surface decomposition of CH3Br* to CH3* + Br* on the Si termination of TiSi2(111) in the C54 phase by harmonic transition-state theory on optB88-vdW//rev-vdW-DF2 (remark: the same calculation in rev-vdW-DF2 missed its lab check on barriers) -> decadic logarithm of the forward rate coefficient in s⁻¹ at 200 °C 5.3, decadic logarithm of the forward rate coefficient in s⁻¹ at 300 °C 6.7, decadic logarithm of the forward rate coefficient in s⁻¹ at 400 °C 7.6, log10 of the backward rate constant in site⁻¹ s⁻¹ at 300 °C and unit coverages -3.7, reactive sticking coefficient at 300 °C (log10) -5.1
zinc-blende BP, Sb on the P site (Sb_P), neutral charge state by r2SCAN meta-GGA -> Sb off-site displacement Δr 0.00 angstrom
Bi (R-3m), decohesion between adjacent (01-12) planes, A7-type, interlayer spacing of 3.07 Å at the cleavage plane by r2SCAN meta-GGA (remark: not checked against measurements) -> unrelaxed work of separation (both surfaces combined) 0.935 J m-2, peak tensile stress in unrelaxed cleavage 6.62 GPa, separation δ at maximum traction 0.55 angstrom, unrelaxed cleavage energy per broken bond 0.65 eV
amorphous GaZnO_x (Ga/Zn = 1/5), O atom (bonded to 4 Zn; 3.39 Å from the defect) at interstitial H (charge +1; as a hydroxyl; nearest metals Zn at 2.4 Å, Zn at 2.6 Å, Zn at 2.6 Å, Zn at 2.6 Å and Zn at 2.7 Å) by HSE06 on r2SCAN geometries (remark: such values missed their lab check; a learned potential made the glass) -> ¹⁷O C_Q 3.98 MHz
Xe + Pt system (two neutral atoms in free space), pair energy minus the sum of the isolated-atom energies, lowest state found by scalar-relativistic MP2 (remark: not checked against measurements) -> interatomic potential energy U(r) at r = 1 Å 347.6 eV, interatomic potential energy U(r) at r = 1.1 Å 220.6 eV
polar orthorhombic (Pca21) Hf0.5Zr0.5O2 with Y on 6.25% of the cation sites, Ga on 6.25% of the cation sites and compensating vacancies on 3.12% of the O sites, stress-free, one quasi-random Hf14Zr14Y2Ga2O62 cell by r2SCAN meta-GGA (remark: not checked against measurements) -> calculated energy gap (counting any defect levels) 4.1 eV
monoclinic (P21/c) ZrO2 with Sn on 3.12% of the cation sites and uncompensated vacancies on 3.12% of the O sites, stress-free, one quasi-random Zr31SnO62 cell by HSE06 on r2SCAN+rVV10 geometries (remark: not checked against measurements) -> E_HOMO − E_HOMO(polar Pca2_1 phase), anion-aligned -0.15 eV, CBO with respect to the polar Pca21 phase, aligned at the anions -0.05 eV
oxygen vacancy (V_O) close to the interface between amorphous Al2O3 and amorphous InGaZn4O7, d = 0.2 Å from interface 1 into a-Al2O3, first shell 1 Al / 1 Ga / 2 Zn by HSE06 hybrid DFT (remark: one site in one model; one charge is only metastable; a nearby site is lower; a lower state of another sort isn't counted; not converged with the cell's size; a lower structure may be missing; this method missed its lab check) -> defect level (+2/+1) above E_V of a-InGaZn4O7 2.90 eV, conduction band minimum of amorphous InGaZn4O7 minus the (+2/+1) charge transition level -0.42 eV, defect level (+2/+1) above E_V of a-Al2O3 2.76 eV, conduction band minimum of amorphous Al2O3 minus the (+2/+1) charge transition level 2.68 eV, defect level (+2/0) above E_V of a-InGaZn4O7 2.55 eV, conduction band minimum of amorphous InGaZn4O7 minus the (+2/0) charge transition level -0.08 eV
F-terminated Si(111) with one F per top-layer Si atom, etch step (*Si)SiF3 + *Si-F → *Si + *Si + SiF4(g) (SiF4 leaving, with a neighbour's F; once the site has reacted with 2 F2), A = 1.15 nm² per surface cell by transition-state theory on r2SCAN+rVV10 (remark: this method missed its lab check on barriers; an adsorbed atom starts beneath the surface) -> lg(k/s⁻¹) for passage over the barrier at 25 °C -3.7, lg(k/s⁻¹) for passage over the barrier at 250 °C 3.6, lg(k/s⁻¹) for passage over the barrier at 600 °C 7.5
theta-Al2O3, complex formed by a H interstitial and Mg on the Al site (H_i–Mg_Al), lowest-energy configuration for each charge state by HSE06 hybrid DFT (remark: not checked against measurements) -> hydrostatic strain-induced shift in formation energy for charge state q = 0 at ΔV/V = -1.5% 129 meV, hydrostatic strain-induced shift in formation energy for charge state q = 0 at ΔV/V = +1.5% -128 meV, E_form(ε_biax = -2%) − E_form(ε_biax = 0), (001) plane, q = 0 345 meV, E_form(ε_biax = +2%) − E_form(ε_biax = 0), (001) plane, q = 0 -324 meV, formation energy change ΔE_form of the defect in charge state 0 (uniaxial stress ∥ [100], -1% strain) 64 meV, formation energy change ΔE_form of the defect in charge state 0 (uniaxial stress ∥ [100], +1% strain) -62 meV
ZrCuSiP (P4/nmm), r2SCAN structure by PBEsol + Boltzmann transport with a constant relaxation time (remark: the same calculation in r2SCAN missed its lab check on Hall coefficients for a constant mean free path; a component's sign depends on the scattering that is assumed; so anisotropic that a polycrystal's value can lie far from the mean) -> ordinary low-field Hall coefficient R_H for B ∥ a at 295 K (negative for electrons) -9.07 ×10⁻¹⁰ m³/C, low-field ordinary Hall coefficient R_H at 295 K for B ∥ c 3.27 ×10⁻¹⁰ m³/C, directionally averaged low-field Hall coefficient R_0 at T = 295 K -4.95 ×10⁻¹⁰ m³/C
O vacancy decorated with 2 H atoms near the amorphous HfO2/amorphous InGa3Zn2O8 interface, d_int = 1.4 Å (in a-InGa3Zn2O8, from interface #1) by HSE06 hybrid DFT (remark: one site in one model; this method missed its lab check) -> isotropic In-115 hyperfine coupling constant of the atom with the largest spin density, charge state +1 2311.3 MHz
gas-phase dissociative electron attachment e⁻ + Ir(hfac)(CO)2 → Ir(CO)2⁻ + hfac, hfac: hexafluoroacetylacetonato by PBE0-D3(BJ)//ωB97X-D3(BJ) (remark: not checked against measurements) -> minimum energy thermochemically required for the reaction at 0 K 2.65 eV
bare MnP-type PtSi(010) with an atomically flat surface, simulation cell covering 134 Å² of surface by PBEsol + Boltzmann transport (remark: the same calculation in r2SCAN missed its lab check on pure metals) -> 1 − p, with p the Fuchs specularity parameter (0 for specular reflection) 0.293, current-direction-averaged slope of film resistivity versus inverse thickness per surface, thick-film limit 8.75 μΩ cm nm, thickness-normalized surface resistivity contribution, Δρ·t per surface, thick film, [100] current direction 11.36 μΩ cm nm, thickness-normalized surface resistivity contribution, Δρ·t per surface, thick film, [001] current direction 6.24 μΩ cm nm, drift-momentum loss fraction 1 − p on electron scattering, as calculated before relaxation (specular = 0) 0.286, resistivity size-effect coefficient per surface, Δρ × t, thick-film limit, diffuse limit (p = 0) 29.93 μΩ cm nm
otherwise Cl-covered Si(001)-2×1, reaction H* + H* → H2(g) (recombinative desorption) at the two atoms of one dimer (Si-H and Ge-H), 2.36 nm² cell by rev-vdW-DF2//r2SCAN+rVV10 (remark: r2SCAN+rVV10 missed its lab check on barriers; a higher saddle may lie on the way; other bonds change too; the surface rearranged as it relaxed) -> E_a 2.03 eV, reverse barrier height with respect to the products in their adsorbed state 0.60 eV
glassy Si2N2O, reaction Si-N + HF → Si-F + H-N of one molecule with one Si-N bond, one typical 1.75 Å Si–N bond, bonded neighbours: 1 O and 3 N for the target Si, 3 Si for the outgoing N, whose back-bonds lie at 87° and 134° to the bond by PBE0-D3(BJ) on r2SCAN+rVV10 geometries (remark: a learned potential made the glass; the highest of 3 saddles) -> calculated transition-state band gap at Γ 5.99 eV
clean Ge(100)-p(2×2) with buckled dimers, As atom (in AsH2; bonded to 2 H, and to Ge of the surface) of reacted AsH3 (split into AsH2 (on Ge) and H (on Ge)), at a coverage of 0.78/nm² by r2SCAN ΔSCF on r2SCAN+rVV10 geometries (remark: not checked against measurements; other products may be lower) -> XPS chemical shift of As 3d5/2 vs. As bonded to 3 H in AsH3(g) -2.86 eV, initial-state contribution to the As 3d5/2 core-level shift relative to As bonded to 3 H in gas-phase AsH3 0.00 eV, As 3d5/2 final-state shift (screening part only) vs. As bonded to 3 H in AsH3(g) -2.86 eV
monoclinic HfO2 (P21/c), N on the O site (N_O), charge -1, on the O site with 4 Hf at 2.14 to 2.25 Å, atom: Hf with 6 O at 2.06 to 2.26 Å and 1 N at 2.12 Å, 2.1 Å from the defect by HSE06 ΔSCF on r2SCAN geometries (remark: such values missed their lab check, which had only other elements; the frozen core may make Hf's shifts 10 to 20% too large) -> ΔBE(Hf 4f) vs. defect-free bulk -0.66 eV
gas-phase DEA channel SnF(OH)2 + e⁻ → SnF(OH) + OH⁻ by CCSD(T)//ωB97X-D3(BJ) (remark: not checked against measurements) -> minimum energy thermochemically required for the reaction at 0 K -0.12 eV
C at the Σ5 (210)[001] symmetric tilt grain boundary in fcc Cu, interstitial, 1.17 solute atoms per nm² by LAK + Landauer transport (remark: the same calculation in r2SCAN missed its lab check on pure metals' clean boundaries) -> segregation-induced change in GB specific resistance 0.084 fΩ m², AR 0.230 fΩ m², average reflection probability R 21.0 %, Landauer conductance per unit area 0.9121 ×10¹⁵ S/m²
gaseous AlCl3(OH2), name: aquatrichloroaluminium by CCSD(T)//ωB97X-D3(BJ) (remark: not checked against measurements) -> VIE 11.38 eV, adiabatic ionization potential 10.53 eV, vertical electron affinity 0.33 eV, EA_ad (anion is a loosely bound fragment complex) 0.88 eV, VDE of the anionic complex of weakly interacting fragments 6.73 eV
F + Ga system (two neutral atoms in free space), Φ = V/V_C, with V_C the bare-nucleus Coulomb repulsion, lowest electronic state found by scalar-relativistic r2SCAN (remark: not checked against measurements) -> screening function Φ(R = 1 Å) 0.00876, screening function Φ(R = 1.1 Å) 0.00476, screening function Φ(R = 1.2 Å) 0.00204, screening function Φ(R = 1.3 Å) 0.000228, screening function Φ(R = 1.4 Å) -0.000966, screening function Φ(R = 1.5 Å) -0.00174
the gas-phase dissociative ionization e⁻ + NiCl2(OMe2) → NiCl(OMe2) + Cl⁺ + 2 e⁻ by PBE0-D3(BJ)//ωB97X-D3(BJ) (remark: not checked against measurements; the double hybrid and the other functionals disagree) -> minimum energy thermochemically required for the reaction at 0 K 16.37 eV
aqueous half-reaction [Cu(C6H5N3)(H2O)5]²⁺ + e⁻ ⇌ [Cu(C6H5N3)(H2O)2]⁺ + 3 H2O, ligand, in any protonation state: benzotriazole by PBE0-D3(BJ)/SMD//B3LYP-D4 with 12 explicit outer waters (remark: the method's mean absolute error on like measurements is 0.19 V) -> standard-state reduction potential referenced to SHE 0.57 V
the aqueous cleavage of the Si-N bond of Si(NHSiH3)2(OH)-NHSiH3 (a cluster model of silicon nitride) by HF with H3PO4, 3 further explicit waters, etchant at 1 mol/L, its parts already together, associative path by LC-ωPBE-D3(BJ)/SMD//B3LYP-D4 (remark: this method missed its lab check) -> Gibbs energy ΔG at 25 °C of the third intermediate (an adduct) referenced to infinitely separated reactants -39.9 kJ mol⁻¹, Gibbs free energy of the fourth intermediate (adduct) relative to the separated reactants at 25 °C -24.4 kJ mol⁻¹, ΔG(TS4) vs. separated reactants (Si–O cleavage, 25 °C) 25.5 kJ mol⁻¹, Gibbs energy change from the separated reactants to the fifth intermediate (adduct) at 25 °C -9.8 kJ mol⁻¹, G_rel of intermediate 6 (adduct, 25 °C, zero at isolated reactants) -12.7 kJ mol⁻¹, Gibbs energy change from the separated reactants to the fifth transition state (Si–N bond rupture) at 25 °C 5.8 kJ mol⁻¹
gas-phase reaction Fe(C2Me2)(CO)4 → Fe(C2Me2)(CO)3 + CO, C2Me2: 2-butyne by ωB97M(2)//PBE0-D3(BJ) (remark: this method missed its lab check) -> enthalpy of bond dissociation at 298 K 95.7 kJ mol⁻¹
reaction Ir(cod)(Cp)* + O* → Ir(cyclo[CCH2CH2CHCHCH2CH2CH])(Cp)* + OH* on Ir(111), cod: 1,5-cyclooctadiene by harmonic transition-state theory on optB88-vdW//rev-vdW-DF2 (remark: the same calculation in rev-vdW-DF2 missed its lab check on barriers; a lower path, on which other bonds change too, may exist) -> log10 of the forward rate constant in s⁻¹ at 200 °C, per site at unit coverages 6.1, log10 of the forward rate constant in s⁻¹ at 300 °C, per site at unit coverages 7.3, log10 of the forward rate constant in s⁻¹ at 400 °C, per site at unit coverages 8.2, log10 of the backward rate constant in site⁻¹ s⁻¹ at 300 °C and unit coverages -10.7
AlN(0001) surface terminated by NH2 on three quarters of the top Al and by NH3 on the remaining quarter, HfI4 adsorbed, slab cell with a surface area of 1.00 nm² by HSE06-D3(BJ)//r2SCAN+rVV10 (remark: not checked against measurements; the polar slab has an unscreened field) -> E_ads of the molecule (negative = bound) -2.36 eV
ordered Hf0.5Zr0.5O2 (Pc), Si on the Hf site (Si_Hf), chemically ordered alloy, most stable configuration at every charge state by HSE06 hybrid DFT (remark: the supercell may bias an open shell's anisotropy; not checked against measurements) -> P_min (q = -1, E_F at VBM), lowest principal value of the elastic dipole tensor P_ij (P > 0 for expansion) 2.5 eV, intermediate principal value of the elastic dipole tensor (positive = expansive) for charge state -1, Fermi level at the VBM 4.3 eV, largest eigenvalue of the defect force-dipole tensor at charge -1, with the Fermi level at the valence band edge (positive when the defect expands the lattice) 6.9 eV
gas-phase dissociative ionization e⁻ + BBr3(NCMe) → BBr2(NCMe)⁺ + Br + 2 e⁻, NCMe: acetonitrile by PBE0-D3(BJ)//ωB97X-D3(BJ) (remark: not checked against measurements) -> minimum energy thermochemically required for the reaction at 0 K 9.28 eV
H substituting for O in a stack of orthorhombic Hf0.5Zr0.5O2 sandwiched between TiN(111) electrodes, d = 0.9 Å from the electrode's outermost plane, interface 1, 3 Ti + 1 Zr coordination, 6.3×10¹³ cm^-2 by HSE06 hybrid DFT (remark: one site in one model; includes a false magnetism of the electrode; far spins add noise; not checked against measurements) -> defect formation energy for electrons exchanged with the electrode Fermi level, with respect to H2 and O2 molecules 4.76 eV
unimolecular dissociation pathway SeO2(OH)2⁻ → OH⁻ + SeO2(OH) in vacuum by ωB97M-V//ωB97X-D3(BJ) (remark: not checked against measurements) -> D(0 K) 2.87 eV